Ca₄GdSe₅ (#87); DFT-r2SCAN; largest site-resolved magnetic moment 7.10 μB; magnetization 0.00 T; Fermi-level spin polarization magnitude 0.00 %; FM stabilisation energy against the most favourable competing order -13 meV per magnetic atom
GeVF5 (C2/c); r²SCAN+U (remark: the magnetic order is undecided); largest site-resolved magnetic moment 1.52 μB; magnetization 0.24 T; FM stabilisation energy against the most favourable competing order 0.0 meV per magnetic atom
Mn2VO5 (Pnma); DFT-r2SCAN (remark: the magnetic order is undecided); largest site-resolved magnetic moment 4.02 μB; magnetization 0.12 T; FM stabilisation energy against the most favourable competing order -23 meV per magnetic atom
Magnéli phase tetravanadium heptoxide; DFT-r2SCAN; largest site-resolved magnetic moment 1.28 μB; magnetization 0.63 T; FM stabilisation energy against the most favourable competing order 26 meV per magnetic atom